Computed values

Q: What does TASK give for N replacing O, plus added F, near the interface of an amorphous Al2O3 layer on amorphous InGaZnO4 (2.5 Å into the amorphous InGaZnO4 from interface 1) (remark: one site in one model; the glass itself may hold the carrier; includes a wider rearrangement of the stack; the same calculation in HSE06 missed its lab check)?
A: The E_t − E_v (+2/+1), a-InGaZnO4 is 0.45 eV.

Q: What does TASK give for interstitial H near the interface of amorphous SiO2 on amorphous InGaZnO4 (4.0 Å into the amorphous InGaZnO4 from interface 2, bonded to 1 O at charge +1, bonded to 1 Ga at charge -1) (remark: one site in one model; one charge is only metastable; the glass itself may hold the carrier; its depth differs with its charge; the same calculation in HSE06 missed its lab check)?
A: The E_t − E_v (+1/-1), a-InGaZnO4 is 2.82 eV.

Task: estimate the TASK result for oxygen vacancy near the a-HfO2/a-InGaZnO4 interface (1.0 Å into the amorphous InGaZnO4 from interface 1) (remark: one site in one model; a metastable level in HSE06; the glass itself may hold the carrier; the same calculation in HSE06 missed its lab check).
Answer: E_t − E_v (+1/0), a-InGaZnO4 1.68 eV